Simulation summary

Compound & Case & Functional & Vacuum level with the adsorbate relative to that of the adsorbate-free surface [eV] \\
\hline
(2×1)-reconstructed bare diamond(100) surface with unbuckled dimers & intact adsorbed pyridine, coverage 0.99 per nm² & r2SCAN on r2SCAN+rVV10 geometries & -0.51 \\